When As3 B2 In2 P1 in Cm ((010) plane strained biaxially by +1.5%) is calculated with HSE, the theoretical lowest direct bandgap is 0.441 eV.